{"compound": "CsBiF₄", "space_group": "P4/mmm", "method": "DFT (PBEsol)", "remark": "without LO-TO splitting", "maximum zone-center phonon frequency (no LO-TO splitting) [1/cm]": 365}
{"compound": "Pb7C3", "space_group": "Imm2", "method": "PET-OMat-S (machine-learned potential)", "remark": "without LO-TO splitting", "maximum zone-center phonon frequency (no LO-TO splitting) [1/cm]": 477}
{"compound": "BaSrNb₂O₆", "space_group": "Fm3̄m", "system": "at 10 GPa", "method": "HISS", "remark": "without LO-TO splitting", "maximum zone-center phonon frequency (no LO-TO splitting) [1/cm]": 804}
{"compound": "B₅PAsSb₃", "space_group": "R3m", "method": "SevenNet-0 (machine-learned potential)", "remark": "without LO-TO splitting", "maximum zone-center phonon frequency (no LO-TO splitting) [1/cm]": 651}
{"compound": "GaAl₃P₃Sb", "space_group": "Cm", "system": "at 2 GPa", "method": "PET-OMat-S (machine-learned potential)", "remark": "without LO-TO splitting", "maximum zone-center phonon frequency (no LO-TO splitting) [1/cm]": 425}
{"compound": "YAuSTe", "space_group": "R3̄m", "method": "r2SCAN+D3(BJ)", "remark": "without LO-TO splitting", "maximum zone-center phonon frequency (no LO-TO splitting) [1/cm]": 292}
{"compound": "Ta₅W", "space_group": "P3̄m1", "system": "at 16 GPa", "method": "vdW-DF3-opt2", "remark": "without LO-TO splitting", "maximum zone-center phonon frequency (no LO-TO splitting) [1/cm]": 198}
{"compound": "In₇P₆Sb", "space_group": "R3m", "system": "[11̄00]–[112̄0] shear strain: +1.5%", "method": "DFT (r2SCAN)", "remark": "without LO-TO splitting", "maximum zone-center phonon frequency (no LO-TO splitting) [1/cm]": 329}
{"compound": "AgIr₂Cu", "space_group": "P4/mmm", "method": "DFT (PBEsol)", "remark": "without LO-TO splitting", "maximum zone-center phonon frequency (no LO-TO splitting) [1/cm]": 245}
{"compound": "In₄Co₄BiSb₃", "space_group": "P4̄3m", "system": "+2% uniaxial deformation along [110]", "method": "DFT (r2SCAN)", "remark": "without LO-TO splitting", "maximum zone-center phonon frequency (no LO-TO splitting) [1/cm]": 195}
{"compound": "In5Al3P5As3", "space_group": "P3m1", "method": "DFT (r2SCAN)", "remark": "without LO-TO splitting", "maximum zone-center phonon frequency (no LO-TO splitting) [1/cm]": 437}
{"compound": "AgGaGeO₄", "space_group": "I4̄", "method": "PET-OMAD-S (machine-learned potential)", "remark": "without LO-TO splitting", "maximum zone-center phonon frequency (no LO-TO splitting) [1/cm]": 800}